r2SCAN, on the structure from r2SCAN+rVV10, of the electrons alone, at long wavelengths predicts that rhombohedral CaSrNCl in R-3m, No. 166 has a refractive index from the r2SCAN meta-GGA of 2.083 and a r2SCAN birefringence of 0.087.

r2SCAN, on the structure from r2SCAN+rVV10, of the electrons alone predicts that orthorhombic cesium lithium gold sulfide (Cs2LiAuS2) in Cccm, No. 66 has a refractive index from the r2SCAN meta-GGA of 2.017 and a r2SCAN birefringence of 0.352.

r2SCAN, on the structure from r2SCANh, of the electrons alone, at long wavelengths predicts that BaBeGe2S6 in P1 has a refractive index from the r2SCAN meta-GGA of 2.323 and a r2SCAN birefringence of 0.100.

r2SCAN, on the structure from r2SCAN+rVV10, of the electrons alone predicts that MgCN2 in R-3m has a refractive index from the r2SCAN meta-GGA of 1.794 and a r2SCAN birefringence of 0.508.

r2SCAN, on the structure from r2SCAN+rVV10, of the electrons alone, at long wavelengths predicts that spinel In2HgS4 has a refractive index from the r2SCAN meta-GGA of 2.762 and a r2SCAN birefringence of 0.000.

r2SCAN, on the structure from r2SCAN, of the electrons alone predicts that cubic cesium indium fluoride (CsInF3) in Fm-3m, No. 225 has a refractive index from the r2SCAN meta-GGA of 1.663 and a r2SCAN birefringence of 0.000.

r2SCAN, on the structure from HSEsol, of the electrons alone, at long wavelengths gives orthorhombic sodium copper hafnium sulfide (NaCuHfS3) in Cmcm, No. 63 a refractive index from the r2SCAN meta-GGA of 2.685 and a r2SCAN birefringence of 0.701.

r2SCAN, on the structure from HSEsol, of the electrons alone, at long wavelengths gives rhombohedral lutetium indium nitride (LuInN2) in R-3m, No. 166 a refractive index from the r2SCAN meta-GGA of 2.789 and a r2SCAN birefringence of 0.105.

Experiment gives CdIn2S4 (Fd-3m) a refractive index of 2.55. r2SCAN, on the structure from HSE06, of the electrons alone, at long wavelengths gives CdIn2S4 in Fd-3m a refractive index from the r2SCAN meta-GGA of 2.521 and a r2SCAN birefringence of 0.000.

r2SCAN, on the structure from r2SCANh, of the electrons alone, at long wavelengths gives hexagonal KCuHfC3N6 in P6_3, No. 173 a refractive index from the r2SCAN meta-GGA of 2.151 and a r2SCAN birefringence of 0.361.

r2SCAN, on the structure from HSE06, of the electrons alone, at long wavelengths predicts that triclinic yttrium magnesium sulfide (Y2Mg7S10) in P-1, No. 2 has a refractive index from the r2SCAN meta-GGA of 2.285 and a r2SCAN birefringence of 0.048.

r2SCAN, on the structure from r2SCAN+rVV10, of the electrons alone gives RbLi2CuS2 in I4/mmm a refractive index from the r2SCAN meta-GGA of 1.958 and a r2SCAN birefringence of 0.204.

r2SCAN, on the structure from r2SCAN, of the electrons alone gives alpha-Li3BN2 a refractive index from the r2SCAN meta-GGA of 1.909 and a r2SCAN birefringence of 0.060.

r2SCAN, on the structure from r2SCAN+rVV10, of the electrons alone predicts that tetragonal rubidium potassium palladium hydride (Rb2K2PdH4) in I4/mmm, No. 139 has a refractive index from the r2SCAN meta-GGA of 1.961 and a r2SCAN birefringence of 0.332.

r2SCAN, on the structure from r2SCAN, of the electrons alone, at long wavelengths predicts that tetragonal beryllium platinum sulfide (Be2PtS3) in P-4m2, No. 115 has a refractive index from the r2SCAN meta-GGA of 2.655 and a r2SCAN birefringence of 0.065.